First-principles data

hafnium diantimonide (HfSb2) (Pnnm, #58), (010)-oriented surface, 18.7 Å thick film by r2SCAN -> average DOS within approximately ±0.2 eV of the Fermi level 0.471 states/eV per atom
Sc4FeCo3, (100) film, about 9 Å thick ({110} on the underlying cubic axes), with Ni for the outermost Co by HSE06 -> average DOS within approximately ±0.2 eV of the Fermi level 0.435 states/eV per atom, spin polarisation of the electronic states near the Fermi level -31.38 %, maximum local spin moment 2.620 Bohr magnetons
MoCoGe (Pnma), (001) surface, 6.9 Å film by HSE06 -> average DOS within approximately ±0.2 eV of the Fermi level 0.534 states/eV per atom
PtPdTe3Se (P3m1), sheet, 3 layers by LDA -> average DOS within approximately ±0.2 eV of the Fermi level 0.450 states/eV per atom